Computed values

## clean a-HfO₂, etch step *Hf + *OH + HF(g) → *Hf-F + H2O(g) (HF turning OH into H2O; once the site has reacted with 1 HF), cell area 1.19 nm²
r²SCAN+rVV10 results
remark: not checked against measurements; one patch of a glass that a learned potential made
activation barrier relative to the adsorbed state: 0.16 eV
E_TS relative to the separated reactants: -0.41 eV
reverse activation energy from the adsorbed products: 0.22 eV
overall activation energy with desorption included, taken as the largest climb from any state to a later one: 0.52 eV

## H-covered AlN(0001̄) surface, reaction Ga(CH3)3(g) + H* → Ga(CH3)2* + CH4(g) (exchange with a surface group; the molecule's C atom bonds to the surface group's H atom, and the rest of the molecule stays on the surface) at a surface N atom, H-covered to 0.75 monolayer, 1.00 nm² periodic surface cell
r²SCAN+rVV10 results
remark: not checked against measurements
activation barrier relative to the adsorbed state: 1.43 eV
TS energy vs. separated reactants: -0.29 eV
reverse activation energy from the adsorbed products: 0.64 eV

## otherwise clean 2×1-reconstructed Ge(001) under an in-plane strain of −1.5%, reaction Cl* + H* → HCl(g) (recombinative desorption) at the two atoms of one dimer (Ge-Cl and Ge-H), surface supercell of 2.48 nm²
r²SCAN+rVV10 results
remark: this method missed its lab check on barriers
reaction barrier: 1.64 eV
reverse activation energy from the adsorbed products: 0.03 eV
overall reaction barrier, maximum energy rise from any state to a subsequent state, including product desorption: 1.93 eV

## non-crystalline Al₂O₃ with 7.2 surface OH groups per square nanometer, reaction HfCp2Me2 → Hf(C5H5)2Me* + Me* (HfCp2Me2 = bis(cyclopentadienyl)dimethylhafnium), supercell area of 1.11 nm²
rev-vdW-DF2//r²SCAN+rVV10 results
remark: r2SCAN+rVV10 missed its lab check on barriers; includes a surface proton's move; one patch of a glass that a learned potential made; other bonds change too; the slab has a lower form
activation energy from the adsorbed state: 1.21 eV

## H-terminated Si₀.₅Ge₀.₅(001)-(2×1), pseudomorphically strained to Si (−2.0%), reaction H* + H* → H2(g) (recombinative desorption) at neighbouring atoms of two dimers in one row (Si-H and Si-H), surface supercell of 2.36 nm²
r²SCAN+rVV10 results
remark: this method missed its lab check on barriers; one random arrangement of the alloy
reaction barrier: 2.37 eV
reverse activation energy from the adsorbed products: 0.04 eV
overall reaction barrier, maximum energy rise from any state to a subsequent state, including product desorption: 2.37 eV

## hydrogen-passivated Si(100)-2×1 surface with one hydrogen atom on each dimer atom, etch step (*Si)2(*SiH)SiF + HF(g) → (*Si)(*SiH)SiF2 + *SiH (HF breaking the Si-Si back bond; biaxially strained by -2%), in-plane cell area of 1.14 nm²
RPBE//r²SCAN+rVV10 results
remark: r2SCAN+rVV10 missed its lab check on barriers
activation barrier relative to the adsorbed reactants: 1.60 eV
E_TS (relative to separated reactants): 1.56 eV
reverse activation barrier: 1.84 eV

## clean tungsten (110) surface, reaction SiMe2Cl2 → SiC2H6* + Cl* + Cl* (in which further bonds part too; SiMe2Cl2 = dichlorodimethylsilane), supercell area of 1.13 nm²
rev-vdW-DF2//r²SCAN+rVV10 results
remark: r2SCAN+rVV10 missed its lab check on barriers
activation energy from the adsorbed state: 0.38 eV
apparent activation energy relative to the separated reactants: -0.31 eV

## bare beta-Si₃N₄(0001), etch step *NH2 + *NH → *N + NH3(g) (NH3 forming from NH2 and a neighbouring NH; once the site has reacted with 3 HCl), cell area 1.50 nm²
r²SCAN+rVV10 results
remark: not checked against measurements; the initial surface may have a lower form; the surface is metastable, as it has a lower form
activation energy E_a: 1.06 eV
reverse activation energy from the adsorbed products: 1.45 eV
overall activation energy with desorption included, taken as the largest climb from any state to a later one: 2.12 eV

## SiO₂(101) surface (α-cristobalite) bearing 4.9 OH/nm² as single silanols, reaction W(CO)6 → W(CO)5* + CO (neutral ligand's displacement), surface supercell of 1.63 nm²
RPBE//r²SCAN+rVV10 results
remark: not checked against measurements
activation barrier relative to the adsorbed state: 1.40 eV
TS energy vs. separated reactants: 1.70 eV
reverse activation energy from the adsorbed products: 0.42 eV
overall reaction barrier, maximum energy rise from any state to a subsequent state, including product desorption: 1.70 eV

## pristine Ru(0001) surface, reaction Ru(dmbd)(CO)3 → Ru(dmbd)(CO)2* + CO* (dissociative adsorption; dmbd = 2,3-dimethylbutadiene), surface supercell of 1.01 nm²
rev-vdW-DF2//r²SCAN+rVV10 results
remark: r2SCAN+rVV10 missed its lab check on barriers; a lower path may exist
activation barrier relative to the adsorbed state: 0.14 eV
TS energy vs. separated reactants: -3.27 eV
barrier for the reverse reaction: 0.11 eV

## pristine Rh(111) surface, reaction Co(C5H5)(CO)* → Co(C5H5)* + CO* (further dissociation; following CoCp(CO)2 → Co(C5H5)(CO)* + CO*; the grafted Co is bonded to three Rh of the surface), surface supercell of 0.99 nm²
r²SCAN+rVV10 results
remark: not checked against measurements; r2SCAN+rVV10's magnetism here may be an artefact
reaction barrier: 0.26 eV
barrier for the reverse reaction: 0.29 eV

## hydroxylated (111) surface of bixbyite-type In₂O₃, bearing 3.4 bridging OH groups per square nanometre, reaction O-H* + InMe3 → O-InMe2* + CH4 (first ligand exchange), surface supercell of 1.78 nm²
r²SCAN+rVV10 results
remark: this method missed its lab check on barriers
activation barrier relative to the adsorbed state: 0.78 eV
TS energy vs. separated reactants: -0.79 eV
reverse barrier from an intermediate: 1.34 eV
overall reaction barrier, maximum energy rise from any state to a subsequent state, including product desorption: 0.79 eV

## Mo(110) whose terrace holds 8.0 F atoms per nm², etch step *MoOF + *F → MoOF2(g) (the Mo is an adatom, and takes F from the terrace), cell area 1.12 nm²
r²SCAN+rVV10 results
remark: not checked against measurements; a lower path may exist; other bonds change too
activation energy E_a: 1.09 eV
reverse activation energy from the adsorbed products: 0.48 eV

## otherwise H-passivated 4H-SiC(0001̄) surface with bilayer-high steps, reaction CH3* + H* → CH2* + H2(g) (elimination from an adsorbed fragment; the group's H leaves with the other site's H, and its C atom bonds to that site) at an atom of a step's edge and the lower terrace's nearest (Si-CH3 and C-H), surface supercell of 2.62 nm²
HSE06-D3(BJ)//r²SCAN+rVV10 results
remark: not checked against measurements
reaction barrier: 4.62 eV
reverse activation energy from the adsorbed products: 2.03 eV

## clean GaN(101̄0) surface, reaction Ga(CH3)3(g) → Ga(CH3)2* + CH3* (dissociative adsorption; Ga(CH3)2 goes to the N atom and CH3 to the Al atom) at two bonded surface atoms (bare Al and bare N), surface supercell of 1.32 nm²
r²SCAN+rVV10 results
remark: this method missed its lab check on barriers; no saddle was found
E_a from the start of the path: 0.00 eV

## Cu(100) whose terrace holds 8.9 F atoms per nm², etch step *CuF + *F → CuF2(g) (the Cu is an adatom, and takes F from the terrace), cell area 1.01 nm²
RPBE//r²SCAN+rVV10 results
remark: not checked against measurements; the saddle may be that of another motion
activation energy E_a: -0.03 eV
reverse activation energy from the adsorbed products: 0.77 eV

## H-covered GaN(0001) with a 2×2 N-adatom reconstruction, reaction Al(CH3)3(g) + H* → Al(CH3)2* + CH4(g) (exchange with a surface group; the molecule's C atom bonds to the surface group's H atom, and the rest of the molecule stays on the surface) at a surface N adatom, surface supercell of 1.05 nm²
RPBE//r²SCAN+rVV10 results
remark: not checked against measurements; a lower path may exist
activation barrier relative to the adsorbed state: 0.82 eV
TS energy vs. separated reactants: 0.85 eV
reverse activation energy from the adsorbed products: 1.60 eV
overall reaction barrier, maximum energy rise from any state to a subsequent state, including product desorption: 0.85 eV

## non-crystalline Ta₂O₅ with 4.7 surface OH groups per square nanometer, reaction EtOH → OEt* + H* (by O-H scission; EtOH = ethanol), supercell area of 1.27 nm²
HSE06-D3(BJ)//r²SCAN+rVV10 results
remark: r2SCAN+rVV10 missed its lab check on barriers; a lower path may exist; one patch of a glass that a learned potential made; the slab has a lower form
activation energy from the adsorbed state: 0.77 eV
apparent activation energy relative to the separated reactants: -0.38 eV

## hydroxylated monoclinic ZrO2(-111), with 4.5 bridging OH per nm², reaction O-H* + butanal → O-(butanal·H)*, 1.33 nm² cell
rev-vdW-DF2//r²SCAN+rVV10 results
remark: r2SCAN+rVV10 missed its lab check on barriers; includes a rearrangement of the surface
activation energy from the adsorbed state: 0.64 eV

## OH-covered wurtzite ZnO(0001) with 5.6 bridging OH groups per nm², reaction O-GaMe2* + H2O → O-GaMe(OH)* + CH4 (co-reactant's ligand exchange; following O-H* + GaMe3 → O-GaMe2* + CH4; the grafted Ga is bonded to one O and one OH of the surface), surface supercell of 1.08 nm²
HSE06-D3(BJ)//r²SCAN+rVV10 results
remark: r2SCAN+rVV10 missed its lab check on barriers; the barrier may be largely the molecule's release from another site; the polar slab has an unscreened field
activation barrier relative to the adsorbed state: 1.31 eV
TS energy vs. separated reactants: 0.09 eV
reverse activation energy from the adsorbed products: 1.56 eV
overall reaction barrier, maximum energy rise from any state to a subsequent state, including product desorption: 1.31 eV

## H-covered Si(001)-2×1, with one Sn atom just under the site, reaction H* + H* → H2(g) (recombinative desorption) at neighbouring atoms of two dimers in one row (Si-H and Si-H), 2.36 nm² cell
ωB97M-V//r²SCAN+rVV10 results
remark: r2SCAN+rVV10 missed its lab check on barriers
reaction barrier: 2.74 eV
reverse activation energy from the adsorbed products: 0.06 eV
overall reaction barrier, maximum energy rise from any state to a subsequent state, including product desorption: 2.74 eV

## α-AlF3(01-12) at its sixfold site, ligand transfer F* + SiCl4 → Cl* + SiFCl3, which hands Cl to a top Al atom (originally bonded to 6 F), 1.92 nm² cell
r²SCAN+rVV10 results
remark: this method missed its lab check on barriers; a higher saddle may lie on the way; the barrier may be largely the molecule's release from another site; the saddle may be that of another motion
activation barrier relative to the adsorbed state: 0.87 eV
E_TS relative to the separated reactants: 0.18 eV
reverse activation energy from the adsorbed products: 1.45 eV
overall activation energy with desorption included, taken as the largest climb from any state to a later one: 1.09 eV

## Si(001)-(2×1):H with one Sb atom in the nearest like top-layer position not directly bonded to the reaction site, which is itself not part of the H coverage, reaction Cl* + H* → HCl(g) (recombinative desorption) at the two atoms of one dimer (Si-Cl and Si-H), Sb without H, 2.36 nm² supercell
HSE06-D3(BJ)//r²SCAN+rVV10 results
remark: r2SCAN+rVV10 missed its lab check on barriers; the saddle may be that of another motion
reaction barrier: 2.72 eV
reverse activation energy from the adsorbed products: 0.04 eV
overall reaction barrier, maximum energy rise from any state to a subsequent state, including product desorption: 3.03 eV